{"compound": "AlNbCN", "space_group": "C2/m", "method": "DFT-r2SCAN", "DOS within ~0.2 eV of EF [states/eV per atom]": 0.252}